First-principles data

| crystal | space group | system | theory | remark | equilibrium activation energy Q for diffusion via Ta vacancies in the Ta-rich limit, measured from its lowest-energy site [eV] | activation energy for Ta-vacancy-mediated diffusion at equilibrium under N-rich conditions, referenced to the most stable site [eV] |
|---|---|---|---|---|---|---|
| TaN | P-62m | dissolved W, element-rich limits at μi = μi(pure element) or where a vacancy formation energy reaches zero, other compounds neglected | r2SCAN | this method missed its lab check; may not be converged with the cell's size; this route is in doubt | 6.73 | 4.03 |